Computed values

LDA run on AlCdCl4 in #2, nanosheet, thickness of 2 layers (remark: doubtful) finished: harmonic average of the effective mass of holes over crystal directions = 4.592 m_0
HSE06 run on (001)-oriented NaO4S surface in #2, 11.5 Å thick finished: specific surface energy = 0.21 J/m²
LDA run on (100)-oriented CdS surface in #136, 10.6 Å thick (remark: doubtful: it includes the strain energy of another functional's geometry) finished: specific surface energy = 0.35 J/m²
PBEsol run on InNi6Sn in #123, neutral In vacancy, calculated in a cell of 32 atoms finished: mean outward relaxation of the nearest neighbours around the defect = -0.097 Å, displacement d_max of the most displaced host atom = 0.103 Å
SG4 run on Mg2ZnZr2 in #139 finished: density of electronic states g(E) within roughly 0.4 eV on either side of the Fermi level = 0.750 states/eV per atom
PET-OMat-S (machine-learned potential) run on Ga6PSb3As2 in C2 finished: bulk elastic modulus = 53 GPa
HSE06 run on Hg3PbTe4 in #215, In incorporated on the Pb sublattice, 1 of 4 replaced (remark: doubtful) finished: calculated largest energy gap near the Fermi level = 0.377 eV, calculated energy gap between occupied and unoccupied states = 0.000 eV
LDA run on (11-20)-oriented Cl6CsSnY surface in #149, 3.6 Å thick finished: E_vac − E_CBM = 3.63 eV
BEEF-vdW run on Au2CuTi in #123, Pt incorporated on the Au sublattice, 1 of 16 replaced (remark: doubtful: the cells may differ in a second way, such as a distortion that only some of them made, so their differences needn't come from the stated change) finished: density of electronic states g(E) within roughly 0.4 eV on either side of the Fermi level = 0.620 states/eV per atom, degree of spin polarisation around E_F = 20.03 %, M_tot per cell = 7.114 μB, largest local spin magnetic moment μ_spin = 0.688 μB
HSE06 run on (001)-oriented Co3FeGe surface in #63, 4.0 Å thick finished: work function φ = 4.30 eV
PBEsol run on InP, (100) film, about 14 Å thick, with As for the outermost P finished: ionisation energy = 4.95 eV
r²SCAN+rVV10 run on AlFe2Zn in #123, neutral Zn vacancy, calculated in a cell of 32 atoms (remark: doubtful) finished: M_tot per cell = 38.42 μB
PBEsol run on MgPt2Al in P4/mmm, (110) surface, 6.1 Å film finished: specific surface energy = 1.67 J/m²
r2SCAN run on Ir2CuZn in P4mm finished: density of electronic states g(E) within roughly 0.2 eV on either side of the Fermi level = 0.702 states/eV per atom, avg. Fermi velocity v_F = 3.724 10⁵ m/s
r2SCAN run on (010)-oriented Ge2Sc2Se5 surface in #8, 10.9 Å thick finished: specific surface energy = 0.22 J/m²
HISS run on BiI6In2Na in #146, Br incorporated on the I sublattice (site 1 of 2), 16.7% Br doping finished: calculated largest energy gap near the Fermi level = 2.874 eV, calculated energy gap between occupied and unoccupied states = 2.874 eV
PBEsol run on (110)-oriented Al2CuPt3 surface in #123, 6.0 Å thick finished: specific surface energy = 1.83 J/m²
optB88-vdW run on PdSn in #194 (remark: doubtful: it includes the strain energy of another functional's geometry) finished: formation energy per atom = -0.32 eV per atom
WC run on (11-20)-oriented Al4CuTi2 surface in #160, 5.6 Å thick finished: density of electronic states g(E) within roughly 0.2 eV on either side of the Fermi level = 0.870 states/eV per atom
mBJ run on ordered Mg0.25Cd0.25Zn0.5S in #156 finished: calculated largest energy gap near the Fermi level = 3.178 eV, calculated energy gap between occupied and unoccupied states = 3.178 eV
r2SCAN run on (010)-oriented AsCsPb surface in #160, 15.3 Å thick finished: E_vac − E_CBM = 2.32 eV
HSE06 run on AlN4NbW2 in #6, neutral N vacancy (site 1 of 4), pure-element reservoirs, 32-atom supercell (remark: doubtful: it includes the strain energy of another functional's geometry) finished: E_form = 2.00 eV
PBEsol run on SrNiAgGe in P4/nmm, (100) surface, 4.0 Å film finished: mean NN distance = 2.532 Å, film thickness measured between the outermost atomic centers = 3.017 Å, shortest interatomic distance d_min = 2.242 Å
HSE06 run on Mo2NbTe8Ti in #25 (remark: doubtful: it includes the strain energy of another functional's geometry) finished: formation energy per atom = -0.44 eV per atom